Calculated properties

[B2GP-PLYP-D3(BJ)//ωB97X-D3(BJ)] the gas-phase dissociative ionization e⁻ + SnCl3(SMe) → SnCl2(SMe) + Cl⁺ + 2 e⁻ (remark: not checked against measurements): thermochemical threshold energy at 0 K = 16.40 eV
[r²SCAN] a-In–Ga–Zn–O with cation ratio In:Ga:Zn = 2:1:2, O atom (bonded to 1 In and 3 Zn; 3.51 Å from the defect) at interstitial H (charge +1; as a hydroxyl; nearest metals Zn at 2.5 Å, Zn at 2.5 Å, Zn at 2.5 Å, In at 2.6 Å and In at 2.7 Å) (remark: not checked against measurements; a learned potential made the glass; the structure isn't a minimum in HSE06; without the cell's charged background, about 0.2 eV higher per unit of positive charge; with the core hole its sign may differ): initial-state O 1s binding-energy shift (relative to its element's mean in the defect-free film) = -0.31 eV, initial-state O 1s binding-energy shift (relative to the same atom without the defect) = -0.18 eV
[LAK on r²SCAN geometries] a-In–Ga–Zn–O with cation ratio In:Ga:Zn = 1:1:4, Zn atom (bonded to 4 O; 3.68 Å from the defect) at interstitial H (charge -1; as H on metal; nearest metals Zn at 1.7 Å, Zn at 1.7 Å, In at 2.8 Å, Ga at 3.0 Å and Zn at 3.4 Å) (remark: such values missed their lab check; a learned potential made the glass; usually not the lowest form at this charge): quadrupole coupling C_Q of ⁶⁷Zn = -16.8 MHz
[rev-vdW-DF2] AlMe2(OiPr) adsorbed on bare Mo(110), coverage 0.89 per nm², intact (remark: the same calculation in r2SCAN+rVV10 missed its lab check; counts from the monomer, though the vapour can be largely dimers; at best metastable, as a reacted form is lower in r2SCAN+rVV10): adsorption energy (negative if bound) = -2.49 eV
[r²SCAN] ordered Hf0.5Zr0.5O2 in Pc, no. 7, Hf-site Ag, polar orthorhombic phase, Hf and Zr in alternate (001) planes, charge -3 (remark: such values missed their lab check): initial-state O 1s binding-energy shift from the perfect crystal (one atom 2.6 Å from the defect's centre) = -0.80 eV, initial-state O 1s binding-energy shift from the perfect crystal (one atom 3.2 Å from the defect's centre) = -0.39 eV, initial-state O 1s binding-energy shift from the perfect crystal (one atom 3.6 Å from the defect's centre) = -0.47 eV
[harmonic transition-state theory on rev-vdW-DF2] formation of cyclo[C(CHC)CHCHCHCHCH]* and H* from cyclo[C(CHCH)CHCHCHCHCH]* on the Ru(0001) facet (remark: this method missed its lab check on barriers): log10 of the forward rate constant in s⁻¹ (200 °C) = 10.4, log10 of the forward rate constant in s⁻¹ (300 °C) = 10.9, log10 of the forward rate constant in s⁻¹ (400 °C) = 11.2, log10 of the backward rate constant in s⁻¹ (300 °C, per site at unit coverages) = 7.9
[r²SCAN+rVV10] Si2N2O (amorphous), reaction Si-N + H2O → Si-OH + H-N of one molecule with one Si-N bond, at one 1.75 Å bond picked as typical, with the attacked Si bonded to 4 N, and the leaving N to 3 Si at angles of 109° and 121° to the bond (remark: not checked against measurements; a learned potential made the glass): energy of the molecule beside the bond before it reacts (relative to the free gas and the empty glass) = -0.38 eV
[DD-r²SCAN] HfSiO4 in I41/amd, vacancy of Si, net spin 2 μB at charge 0 and 1 μB at charge -1 (remark: the same atoms are lower as another defect): transition level above valence band (0/-1) = 3.02 eV, transition level below conduction band (0/-1) = 5.57 eV
[r²SCAN+rVV10] Br adsorbed on clean Au(100), coverage 17.8 nm⁻², 1.34 nm² cell (remark: a rebuilt layer, which a real surface needn't reach; from a provisional projection): mean ICOHP of the intact back bonds to Au before the modification (surface Au bonded to 1 Br of the added atoms) = -0.67 eV, mean ICOHP of the intact back bonds to Au after the modification (surface Au bonded to 1 Br of the added atoms) = -0.77 eV
[r²SCAN ΔSCF on r²SCAN+rVV10 geometries] zinc-blende ZnS(110), with one H2S for each top Zn, a third of them split into SH and H, O atom (in ClMoO2; bonded to Mo; accepting an H bond from S; one of 2 alike) of the adsorbed product of the step S-H* + MoO2Cl2 → S-MoO2Cl* + HCl, coverage 0.82 per nm² (remark: its lab check passed, but had no case like this; the surface is metastable, as it has a lower form; the product may have lower forms; less sure, as electrons probably drifted into a level that the hole pulls down): core-level O 1s binding energy (from the vacuum level of the adsorbate-free surface, calibrated to one measured line) = 535.56 eV
[GGA-PBEsol] Er-doped polar orthorhombic Hf0.5Zr0.5O2 (Pca2₁) with Er on 18.8% of cation sites and charge-compensating vacancies on 4.69% of O sites, stress-free, one quasi-random Hf13Zr13Er6O61 cell, single domain, axis 1 the long one and 3 along the polarization as counted from fluorite (remark: not checked against measurements; a more distorted form of the stress-free polar phase is lower; functionals disagree widely): piezoelectric constant e33 = -0.53 C/m²
[LDA] Zn-doped polar orthorhombic Hf0.5Zr0.5O2 (Pca2₁) with Zn on 3.12% of cation sites and charge-compensating vacancies on 1.56% of O sites, stress-free, one quasi-random Zr16Hf15ZnO63 cell (remark: not checked against measurements): mean optical permittivity = 5.29
[B3LYP-D4/C-PCM] the third intermediate in the aqueous cleavage of the Si-N bond of SiF3-NHSiH3 (a cluster model of silicon nitride) by F⁻, 3 further explicit waters, etchant at 1 mol/L, associative path; at this point: adduct: Si-N distance (bond to the leaving group) = 1.987 Å, Si-O distance (new bond) = 1.748 Å, angle between the new bond and the bond to the leaving group = 89 degrees
[r²SCAN] Al/Nb-terminated D022 Al3Nb(001) with a flat, clean surface, primitive surface cell: relaxation of the top interlayer spacing (negative if it contracts) = 1.3 %
[GGA-PBEsol] tetragonal (P42/nmc) Hf0.5Zr0.5O2 with La on 18.8% of the cation sites and compensating vacancies on 4.69% of the O sites, stress-free, one quasi-random Hf13Zr13La6O61 cell (remark: not checked against measurements; the tetragonal cell is distorted, and is tetragonal only on average; nearer to cubic than to tetragonal): shortest edge of the pseudocubic cell = 5.175 Å, middle edge of the pseudocubic cell = 5.184 Å, longest edge of the pseudocubic cell = 5.192 Å
[LAK on r²SCAN geometries] amorphous In-Ga-Zn oxide (In:Ga:Zn = 10:1:1), O atom (bonded to 3 In; 3.46 Å from the defect) at an O vacancy (charge +2; the missing O was bonded to 3 In; nearest metals In at 2.1 Å, In at 2.3 Å, In at 2.5 Å, In at 2.9 Å and In at 3.4 Å) (remark: such values missed their lab check; a learned potential made the glass): quadrupole coupling C_Q of ¹⁷O = 5.02 MHz
[LAK on r²SCAN geometries] amorphous InGaZnO4, In atom (bonded to 7 O; to 6 O without the defect; 3.08 Å from the defect) at interstitial H (charge -1; as a hydroxyl; nearest metals In at 2.4 Å, Zn at 2.5 Å, Ga at 2.6 Å, Zn at 2.9 Å and In at 3.0 Å) (remark: such values missed their lab check, which had only other elements; a learned potential made the glass; the structure isn't a minimum in HSE06; it may ionize in a larger cell; metals trap two of the electrons, and in HSE06 such forms are almost never as stable as charge +1; the sign means little, as η is near 1): quadrupole coupling C_Q of ¹¹⁵In = 295 MHz
[RPBE//rev-vdW-DF2] SiBr2Cl2(ads) → SiBrCl2(ads) + Br(ads) on Si-terminated Mo5Si3(110) (remark: DFT didn't follow the whole path): energy of the transition state relative to the gas-phase reactant = 0.95 eV
[r²SCAN-D4//ωB97X-D3(BJ)] gas-phase electron-impact dissociative ionization e + MoOCl(OH) → MoOCl⁺ + OH + 2e (remark: not checked against measurements): thermochemical threshold energy at 0 K = 12.89 eV
[r²SCAN] Si_Ti substitutional defect in amorphous Ti38B25N37, mean over sites (remark: a learned potential made the glass): Bader charge of Si = 2.38 e, Bader volume of Si = 6.2 Å³, magnetic moment of Si = 0.0 μB, distance from Si to its nearest atom = 1.79 Å
[r²SCAN+rVV10] methylated amorphous SiO2 (a model of SiOCH), with 2.8 Si-CH3 and 1.4 OH per nm², reaction O-H* + Ru(EtCp)2 → O-Ru(EtCp)* + EtCpH (Ru(EtCp)2 = bis(ethylcyclopentadienyl)ruthenium) at a full inhibitor layer of HCOOH (bound by HCOOH + OH* → CHO2* + H2O; 1.4 per nm²), less one molecule per cell,, 1.45 nm² cell (remark: one patch of a glass that a learned potential made; the slab may have a lower form): reacting H-C distance at the transition state = 1.35 Å, reacting Ru-O distance at the transition state = 2.16 Å, reacting O-H distance at the transition state = 1.26 Å, reacting Ru-C distance at the transition state (shortest of 5) = 2.17 Å, reacting Ru-C distance at the transition state (longest of 5) = 3.00 Å
[r²SCAN on r²SCAN+rVV10 geometries] PSG with a 1:8 P:Si atomic ratio (modeled as Si32P4O74), reaction P-O + H2O → P-OH + H-O of one molecule with one P-O bond, at one 1.56 Å bond picked for a low transition state, with the attacked P bonded to 4 O, and the leaving O to 1 P and 1 Si at an angle of 153° to the bond (remark: barely checked against measurements; the glass is a bond-switching model; other bonds change too; probably about 0.2 eV too low, to judge by coupled cluster on molecules; the highest of 2 saddles; the H passes by way of another atom; a higher saddle may lie on the way): transition-state energy (relative to the free gas and the empty glass) = 1.00 eV, activation barrier (from the molecule's lowest state beside the bond) = 1.37 eV
[HSE06 ΔSCF] Al2O3 on Si3N4 (both amorphous), Al atom (bonded to 1 O at 1.78 Å and 3 N at 1.84 to 1.95 Å; 0.8 Å into the amorphous Si3N4 from the interface) in a stack (remark: atoms' shifts narrowly missed their lab check; one small model of the interface; the frozen core made Al's shifts 12% off in test molecules; the band offset between the layers probably has the wrong sign): core-level Al 2p binding-energy shift (relative to the mean line inside the amorphous Al2O3) = -0.81 eV
[ωB97M-V//ωB97X-D3(BJ)] gas-phase dissociation Ta(NEt)F3⁺ → TaF3 + NEt⁺ (rearranged) (remark: not checked against measurements): dissociation energy at 0 K = 3.24 eV